Calculations on the recoil ejection of N from the surface of initially adsorbate-free Cu(111) slab with N added at an areal density of 13.7 nm⁻² (outermost surface N, 4-fold coordinated to Cu, one run after a 6.271 eV kick straight out along the normal, lateral cell area 0.66 nm², 0 K) with r2SCAN molecular dynamics (remark: may be off, as the trajectory didn't conserve energy well) yield a change in potential energy ΔU at t = 93.74 fs of 5.60 eV.
Calculations on the recoil ejection of GeF from the surface of initially clean asymmetric-dimer Ge(100)-p(2×2) with F added to a coverage of 3.1 × 10¹⁴ atoms/cm² (single 5.666 eV recoil event, entire GeF fragment knocked perpendicularly away from the surface, initially held by 3 Ge–Ge bonds with its Ge atom 1.67 Å lower than the highest atom, lateral cell area 1.28 nm², 0 K) with r2SCAN molecular dynamics yield a change in potential energy ΔU at t = 174.07 fs of 4.43 eV and a change in potential energy ΔU at t = 219.84 fs of 4.75 eV.
With r2SCAN molecular dynamics, we obtain for the recoil ejection of Al2Cl6 from the surface of initially adsorbate-free Al(111) slab with Cl added at an areal density of 14.5 nm⁻² (single 4.544 eV recoil event, entire Al2Cl6 fragment knocked perpendicularly away from the surface, initially held by 1 Al–Cl bond with its Al atom 1.21 Å lower than the highest atom, lateral cell area 0.83 nm², 0 K) (remark: the fragment may still share charge with the slab where its flight was stopped) a change in potential energy ΔU at t = 268.88 fs of 2.05 eV, a change in potential energy ΔU at t = 315.63 fs of 2.31 eV and a change in potential energy ΔU at t = 366.27 fs of 2.28 eV.
Calculations on one impact of a neutral 15 eV Ar atom on Br-passivated 2×1 Si(100) surface with each dimer atom capped by a single Br (θ_i = 0°, aim point 0.1 Å off the centre of the largest gap between the top atoms, impact parameters 1.90 Å to Si (1.2 Å below the top) and 0.15 Å to Si (2.5 Å below the top), T = 0 K, depth zero at the host's topmost atom and positive inward) with r2SCAN molecular dynamics (remark: the total energy wasn't well conserved; one trajectory, not a mean) yield a change in potential energy ΔU at t = 781.5 fs of 3.32 eV.
Calculations on the recoil ejection of Si from the surface of rearranged form of amorphous Si3N4 with NH2 and NH, then modified (added HF: 3.4 per nm²) (kick along the outward normal to the Si atom and not to its ligands, which has 3 Si-N and 1 Si-F bonds to the surface or its ligands and lies 2.02 Å below the highest atom, 1.16 nm² cell at 0 K, one trajectory after a recoil of 19.0 eV) with r2SCAN molecular dynamics (remark: a learned potential made the glass) yield a change in potential energy ΔU at t = 11.15 fs of 7.59 eV, a change in potential energy ΔU at t = 23.89 fs of 11.37 eV, a change in potential energy ΔU at t = 38 fs of 13.63 eV, a change in potential energy ΔU at t = 54.08 fs of 12.94 eV, a change in potential energy ΔU at t = 72.73 fs of 13.05 eV and a change in potential energy ΔU at t = 91.89 fs of 15.61 eV.
Calculations on the recoil ejection of Br from the surface of hydroxylated monoclinic HfO2(001), with 7.6 bridging OH per nm², then modified (OH replaced by Br: 3.8 per nm²) (PKA: Br with 2 Br–Hf bonds to the surface, depth from topmost atom: 0.87 Å, E_PKA = 6.37 eV, direction: outward normal, cell: 1.06 nm², temperature: 0 K, one trajectory) with r2SCAN molecular dynamics (remark: the fragment may still share charge with the slab where its flight was stopped) yield a change in potential energy ΔU at t = 13.3 fs of 0.64 eV, a change in potential energy ΔU at t = 28.3 fs of 1.79 eV, a change in potential energy ΔU at t = 43.3 fs of 2.75 eV, a change in potential energy ΔU at t = 61.3 fs of 3.59 eV, a change in potential energy ΔU at t = 82.3 fs of 4.23 eV and a change in potential energy ΔU at t = 106.3 fs of 4.69 eV.
Calculations on one impact of a neutral 25 eV Ar atom on (100) face of MgO with no adsorbed species (0° incidence, targeted 0.1 Å from the highest atom, which is O, passing 0.09 Å from O level with the top and 0.10 Å from Mg 2.1 Å under the top, 0 K slab, z positive into the surface from the host's highest atom) with r2SCAN molecular dynamics (remark: the total energy wasn't well conserved; one trajectory, not a mean) yield a change in potential energy ΔU at t = 1.2 fs of -0.03 eV, a change in potential energy ΔU at t = 7.1 fs of 0.09 eV, a change in potential energy ΔU at t = 13.1 fs of 1.23 eV, a change in potential energy ΔU at t = 19.4 fs of 6.72 eV, a change in potential energy ΔU at t = 22.4 fs of 9.18 eV and a change in potential energy ΔU at t = 30 fs of 15.57 eV.
Calculations on one impact of a neutral 50 eV Ar atom on AlN(0001) with three of every four top Al atoms bonded to NH2 and the fourth to NH3 (θ_i = 0°, impact parameters 0.88 Å to H (0.5 Å above the top) and 0.77 Å to H (0.3 Å above the top), T = 0 K, depth zero at the host's topmost atom and positive inward) with r2SCAN molecular dynamics (remark: one trajectory, not a mean) yield a change in potential energy ΔU at t = 27.8 fs of 19.52 eV, a change in potential energy ΔU at t = 38 fs of 26.76 eV, a change in potential energy ΔU at t = 64.9 fs of 34.30 eV, a change in potential energy ΔU at t = 136.7 fs of 25.92 eV, a change in potential energy ΔU at t = 182.7 fs of 24.56 eV and a change in potential energy ΔU at t = 210.2 fs of 23.90 eV.